r2SCAN meta-GGA run on InGaZnO4 quenched into the amorphous state at 270 K ps⁻¹, O atom (bonded to 3 In and 1 Zn; 3.47 Å from the defect) at an O vacancy holding one H (charge -1; as H on metal; the missing O was bonded to 2 In and 2 Zn; nearest metals Zn at 1.8 Å, In at 2.1 Å, Zn at 2.1 Å, In at 2.4 Å and Ga at 3.3 Å) (remark: not checked against measurements; a learned potential made the glass; it may ionize in a larger cell; metals trap two of the electrons, and in HSE06 such forms are almost never as stable as charge +1; without the cell's charged background, about 0.2 eV higher per unit of positive charge; with the core hole its sign may differ) finished: initial-state chemical shift of the O 1s binding energy from its mean in the defect-free film = 0.43 eV, O 1s binding energy shift in the initial-state approximation, relative to the same atom without the defect = -0.22 eV